First-principles data

Calculations on rutile TiO2 with 1 Al for Ti and 1 F for O in 8 formula units (lowest arrangement found, (001) film at +2% biaxial strain, space group Cm, the ideal rutile cell's axes a ≤ b) with PBEsol on r2SCAN+rVV10 geometries (remark: not checked against measurements) yield a mean Born effective charge of Al along a of 3.56 e, a mean Born effective charge of Al along b of 3.56 e, a mean Born effective charge of Al along c of 3.89 e, a mean Born effective charge of Ti along a of 5.50 e, a mean Born effective charge of Ti along b of 5.50 e and a mean Born effective charge of Ti along c of 6.89 e.

With PBEsol on r2SCAN+rVV10 geometries, we obtain for rutile TiO2 with 2 Al_Ti and 1 V_O per 8-f.u. cell (lowest-energy ordering sampled, (101) thin film, 50% of the misfit with IrO2 accommodated elastically, P1 structure, undistorted rutile axes) (remark: not checked against measurements) a mean Born effective charge of Al along a of 3.47 e, a mean Born effective charge of Al along b of 3.43 e, a mean Born effective charge of Al along c of 3.51 e, a mean Born effective charge of Ti along a of 5.24 e, a mean Born effective charge of Ti along b of 5.16 e and a mean Born effective charge of Ti along c of 6.38 e.

With PBEsol on r2SCAN+rVV10 geometries, we obtain for rutile TiO2 with 2 Al_Ti and 1 V_O per 16-f.u. cell (lowest arrangement found, (110) film at -1% biaxial strain, space group Fmm2, the ideal rutile cell's axes a ≤ b) (remark: not checked against measurements; the rutile cell can't hold a distortion that may lower it; for one orientation of the dopants) a mean Born effective charge of Al along a of 3.90 e, a mean Born effective charge of Al along b of 3.90 e, a mean Born effective charge of Al along c of 3.45 e, a mean Born effective charge of Ti along a of 5.45 e, a mean Born effective charge of Ti along b of 5.45 e and a mean Born effective charge of Ti along c of 7.06 e.

Calculations on rutile TiO2 with 1 Al_Ti and 1 H_i per 8-f.u. cell (pseudomorphic (110) film on SnO2, lowest-energy arrangement identified, space group P1, parent rutile axes, a ≤ b) with PBEsol on r2SCAN+rVV10 geometries (remark: not checked against measurements) yield a mean Born effective charge of Al along a of 3.63 e, a mean Born effective charge of Al along b of 3.64 e, a mean Born effective charge of Al along c of 4.04 e, a mean Born effective charge of Ti along a of 5.51 e, a mean Born effective charge of Ti along b of 5.32 e and a mean Born effective charge of Ti along c of 5.61 e.

With PBEsol on r2SCAN+rVV10 geometries, we obtain for (La, Al) co-substituted perovskite SrTiO3 (6 La on Sr sites and 6 Al on Ti sites per 8 formula units) (one quasi-random cell, stress-free, space group Ama2, pseudocubic axes a ≤ b ≤ c) (remark: not checked against measurements) a mean Born effective charge of Al along a of 2.95 e, a mean Born effective charge of Al along b of 3.22 e, a mean Born effective charge of Al along c of 3.22 e, a mean Born effective charge of Ti along a of 6.62 e, a mean Born effective charge of Ti along b of 5.30 e and a mean Born effective charge of Ti along c of 5.30 e.

With PBEsol on r2SCAN+rVV10 geometries, we obtain for perovskite SrTiO3 with 1 Al for Ti and 1 interstitial H in 4 formula units (lowest arrangement found, stress-free, space group P1, pseudocubic axes a ≤ b ≤ c) (remark: not checked against measurements) a mean Born effective charge of Al along a of 3.99 e, a mean Born effective charge of Al along b of 4.06 e, a mean Born effective charge of Al along c of 3.55 e, a mean Born effective charge of O along a of -2.79 e, a mean Born effective charge of O along b of -2.84 e and a mean Born effective charge of O along c of -2.72 e.

Calculations on rutile TiO2 with 1 Al_Ti and 1 H_i per 8-f.u. cell ((101) epilayer commensurately strained on RuO2, most stable atomic arrangement identified, sp. gr. P1, crystallographic axes of ideal rutile) with PBEsol on r2SCAN+rVV10 geometries (remark: not checked against measurements; for one orientation of the dopants) yield a mean Born effective charge of Al along a of 3.57 e, a mean Born effective charge of Al along b of 3.54 e, a mean Born effective charge of Al along c of 3.88 e, a mean Born effective charge of Ti along a of 6.10 e, a mean Born effective charge of Ti along b of 5.69 e and a mean Born effective charge of Ti along c of 6.95 e.

With PBEsol on r2SCAN+rVV10 geometries, we obtain for rutile TiO2 with 2 Al_Ti and 1 V_O per 16-f.u. cell ((101) epilayer commensurately strained on RuO2, most stable atomic arrangement identified, sp. gr. P1, crystallographic axes of ideal rutile) (remark: not checked against measurements; the rutile cell can't hold a distortion that may lower it; for one orientation of the dopants) a mean Born effective charge of Al along a of 3.96 e, a mean Born effective charge of Al along b of 3.87 e, a mean Born effective charge of Al along c of 3.46 e, a mean Born effective charge of Ti along a of 5.67 e, a mean Born effective charge of Ti along b of 5.45 e and a mean Born effective charge of Ti along c of 7.10 e.